Computed values

[LDA] ML NbOI2 (NbOI2 structure), εxx = εyy = +4%, uniform P → −P switching in a fixed cell (remark: not checked against measurements): switching barrier = 70.44 meV per 8-atom cell